At the PET-OMat-S (machine-learned potential) level, WMn₂Si (Cmmm) shows an average volume per atom of 12 Å^3/atom. According to rev-vdW-DF2, substitutional arsenic on the selenium site (site 4 of 5) in HfPt₃Se₅Te₃ (P3m1) (1 in 15) (remark: doubtful: it includes the strain energy of another functional's geometry) has a substitution energy of 0.2 eV.